Simulation summary

Calculations on Ca4BiSe2I in I4/mmm with TPSSh yield a calculated minimum direct energy gap of 1.685 eV.
Calculations on Sr2ThLi2S5 in C2/m with HSE yield a calculated minimum direct energy gap of 2.753 eV.
With HSE, we obtain for Al2 In2 N3 P1 in C2 a calculated minimum direct energy gap of 1.350 eV.
Calculations on Ba2 Fe1 H6 in Fm-3m with HSE yield a calculated minimum direct energy gap of 3.544 eV and a m<sub>h</sub>* (harmonic average over directions) of 9.110 m0.